## trigonal AlGa2N3 (P3m1, no. 156)
MACE-MPA-0+D3(BJ) (machine-learned potential) results
formation enthalpy: -0.94 eV atom⁻¹

## tetragonal HfTaNbC3 (I4mm, no. 107)
SCAN results
remark: doubtful: it includes the strain energy of another functional's geometry
formation enthalpy: -0.80 eV atom⁻¹

## tetragonal Y2CH2 (I-4m2, no. 119)
r2SCAN results
formation enthalpy: -0.34 eV atom⁻¹

## hexagonal LiIn7 (P-6m2, no. 187)
MACE-MPA-0 (machine-learned potential) results
formation enthalpy: -0.05 eV atom⁻¹

## orthorhombic KBiNb2O6 (Pmm2, no. 25)
MACE-MPA-0 (machine-learned potential) results
formation enthalpy: -2.22 eV atom⁻¹

## Ag2AuBr3 (P-3m1)
r2SCAN+D3(BJ)-ATM results
remark: doubtful: it includes the strain energy of another functional's geometry
formation enthalpy: -0.35 eV atom⁻¹

## rhombohedral CuTaO3 (R-3c, no. 167)
PBEsol results
formation enthalpy: -2.09 eV atom⁻¹

## alpha-MgLiN (F-43m, no. 216)
LAK results
formation enthalpy: -0.76 eV atom⁻¹

## trigonal AuGaS2 (P3m1, no. 156)
LDA results
remark: doubtful: it includes the strain energy of another functional's geometry
formation enthalpy: -0.28 eV atom⁻¹

## Lu2GaYO6 (P-6m2)
PBEsol results
remark: doubtful: it includes the strain energy of another functional's geometry
formation enthalpy: -3.26 eV atom⁻¹

## tetragonal AgIn (P4/mmm, no. 123), optimized from a Cmmm geometry
PET-OMat-S (machine-learned potential) results
formation enthalpy: 0.00 eV atom⁻¹

## rhombohedral LiBiO3 (R3c, no. 161)
MACE-MPA-0 (machine-learned potential) results
formation enthalpy: -1.36 eV atom⁻¹

## YScN2 (I41/amd)
PBE results
formation enthalpy: -1.76 eV atom⁻¹

## B2 NiMn (Pm-3m, no. 221)
MACE-MPA-0 (machine-learned potential) results
formation enthalpy: -0.07 eV atom⁻¹

## orthorhombic CoAgMgSb (Pmn21, no. 31)
MACE-MPA-0 (machine-learned potential) results
formation enthalpy: 0.01 eV atom⁻¹

## trigonal CdZnSe2 (P3m1, no. 156)
PET-OMAD-S (machine-learned potential) results
formation enthalpy: -0.59 eV atom⁻¹